Compound & Symmetry & Case & Method & Remark & Result \\
\hline
Co$_{4}$Pt$_{5}$Zn & #123 & (110)-oriented surface, film thickness 5.7 Å & r2SCAN & doubtful & spin polarisation in the vicinity of the Fermi level -53.37 % \\
ZrTiPd$_{2}$Cu$_{2}$In$_{2}$ & #115 & $\mathrm{Nb_{Zr}}$ center, 1/4 substitution & r2SCAN & - & lattice parameter a 4.504 Å; lattice constant c 6.425 Å; average bond length at the dopant site (14 nearest neighbors) 2.947 Å; relative change in volume per atom -0.792 % \\
Cd3Hg2S4Se & I-4m2 & (100) surface, 4.2 Å film & HISS & - & calculated bandgap 2.62 eV \\
LaZn$_{2}$In & - & (001) film, ≈8-Å-thick layer with the outermost In substituted by Cd, indices in the ordered crystal's lattice basis & HSE06 & - & calculated bandgap 0.00 eV \\
FeRuGa & Pm & - & r2SCAN & - & mass density 9.355 g/cm^3; mean nearest-neighbour (NN) spacing 2.580 Å; mean bond length at the Fe site for 10-fold coordination 2.628 Å; mean bond length at the Ru site for 10-fold coordination 2.628 Å \\
Hf$_{3}$Ti$_{3}$GeSi$_{2}$ & #189 & (10$\bar{1}$0)-oriented surface, film thickness 12.1 Å & r2SCAN & - & WF 3.89 eV \\
MgSc$_{3}$Fe$_{2}$ & #123 & - & PET-OMat-S (machine-learned potential) & - & volume per atom 18.1 Å3/atom \\
Sb3AsS6 & P21/m & sheet, 2 layers & rVV10 & - & calculated bandgap 0.54 eV \\
Ba5SSe4 & Immm & - & r2SCAN & - & hole eff. mass (directional harmonic avg.) 0.554 mₑ \\
Na$_{3}$B$_{20}$ & #10 & $\mathrm{C_{B}}$ center (site 2 of 6), 1/40 substitution & HSE06 & - & substitutional energy -0.94 eV \\
Ca$_{2}$RuH$_{6}$ & #225 & (111)-oriented surface, film thickness 12.3 Å & HSE12s & doubtful: it includes the strain energy of another functional's geometry & specific surface energy 0.56 J m⁻² \\
ordered KTe$_{0.5}$S$_{1.5}$ & #14 & $\mathrm{Se_{Te}}$ center, 1/4 substitution & DD-r²SCANH & - & calculated largest spacing between adjacent energy levels near the Fermi level 4.205 eV; calculated gap between the highest occupied and lowest unoccupied levels 4.205 eV \\
BaSrCa2Pt & P2/m & Zr substituting for Ca, 1 in 12 & vdW-DF-C09 & doubtful: it includes the strain energy of another functional's geometry & substitutional energy 1.12 eV \\
NaCdAs & #62 & - & WC & - & calculated bandgap 0.00 eV \\
ThS$_{2}$ & #225 & (110)-oriented surface, film thickness 11.7 Å & r2SCAN & - & specific surface energy 0.75 J m⁻² \\
Sc$_{6}$ZnAl$_{5}$ & #65 & (010)-oriented surface, film thickness 14.2 Å & SG4 & - & WF 3.66 eV \\
ZrPtGa$_{2}$ & #62 & (001)-oriented surface, film thickness 9.8 Å & r²SCAN+SOC & - & WF 4.01 eV \\
BaAl$_{2}$S$_{4}$ & #66 & - & r2SCAN & - & compression modulus 36 GPa \\
Pt5PdSe12 & C2/m & As substituting for Se (site 4 of 4), 1 in 24 & vdW-DF & doubtful: it includes the strain energy of another functional's geometry & substitutional energy 0.54 eV \\
NaCaIrH$_{6}$ & #216 & $\mathrm{V_{H}}^{×}$ center, simulation box of 72 atoms & r²SCANh & doubtful & calculated largest spacing between adjacent energy levels near the Fermi level 1.813 eV \\
K$_{6}$Fe$_{2}$O$_{5}$ & #8 & $\mathrm{S_{O}}$ center (site 2 of 3), 1/10 substitution & r²SCAN+rVV10 & - & net spin magnetic moment per cell 0.000 μ_B; largest local magnetic moment (spin contribution) 3.309 μ_B \\
Hf$_{8}$C$_{3}$N$_{2}$ & #12 & $\mathrm{B_{C}}$ center (site 2 of 2), 1/6 substitution & rev-vdW-DF2 & - & density of states within about 0.4 eV of the Fermi energy 0.389 states/eV per atom \\
LaTi$_{2}$AlO$_{6}$ & #26 & $\mathrm{V_{O}}^{×}$ center (site 3 of 4), simulation box of 40 atoms & HSE06 & - & density of states within about 0.4 eV of the Fermi energy 0.192 states/eV per atom \\
Ba$_{2}$Pt$_{6}$BSb & #166 & $\mathrm{Ba_{i}}^{×}$ center, simulation box of 30 atoms & HSE06 & - & density of states within about 0.4 eV of the Fermi energy 0.304 states/eV per atom \\
Bi$_{2}$Sb$_{4}$SeTe$_{8}$ & #8 & sheet, 1-layer & PBEsol+D3 & doubtful & ionization potential (IP) 5.02 eV \\
Zr$_{6}$VGa$_{2}$ & #189 & (10$\bar{1}$0)-oriented surface, film thickness 6.5 Å & PBEsol & - & WF 3.67 eV \\
Pd$_{2}$Cu$_{9}$Au$_{3}$ & #139 & - & r2SCAN & - & formation energy 0.02 eV/atom \\
MnFeB$_{2}$ & #38 & - & LDA & - & density of states within about 0.2 eV of the Fermi energy 0.554 states/eV per atom; Fermi-surface average of v$_{F}$ 3.283 10⁵ m/s; spin polarisation in the vicinity of the Fermi level -20.46 %; largest local magnetic moment (spin contribution) 2.187 μ_B \\
In$_{3}$Ga$_{3}$PAs$_{5}$ & #6 & $\mathrm{Ge_{In}}$ center (next to 2 As and 2 P), 1/6 substitution & HSE06 & doubtful & substitutional energy 1.58 eV \\
Ba2Sr2Se3Te & Pmmm & - & LDA & - & compression modulus 45 GPa \\
A15 Ta3Au & Pm-3n & Ge substituting for Au, 1 in 8 & r2SCAN & - & substitutional energy -0.92 eV \\
Hf$_{4}$C$_{2}$AsSe & #187 & (11$\bar{2}$0)-oriented surface, film thickness 6.8 Å & PBEsol & - & specific surface energy 2.35 J m⁻² \\